Q: What does transition-state theory on rev-vdW-DF2//r²SCAN+rVV10 give for the reaction OH* + PhSH → SPh* + H2O (PhSH = benzenethiol) on methylated amorphous SiO2 (a model of SiOCH), with 2.8 Si-CH3 and 1.4 OH per nm² (1.45 nm² cell, gas at 10 Pa) (remark: not checked against measurements; one patch of a glass that a learned potential made; the slab may have a lower form)?
A: The Arrhenius activation energy of desorption of the gaseous product (250 °C) is 0.21 eV and the log10 of the rate constant of desorption of the gaseous product in s⁻¹ (250 °C) is 12.3.